First-principles data

Na3Mn2Sb3O12 in P1 by r²SCAN+U => calculated band gap 2.00 eV
MnFe2Co2 in Cmcm by GGA-PBE => calculated band gap 0.00 eV